Calculated properties

## triclinic C17H17FO2 (P-1, no. 2)
r²SCAN+rVV10 results
E_above_hull: 188 meV per atom
atomization energy per atom: 4.98 eV/atom
D_calc: 1.41 g/cm3